Simulation summary

Compound; Symmetry; Method; DOS within ~0.4 eV of E_F [states/eV per atom]
NbC; Amm2; optB86b-vdW; 0.772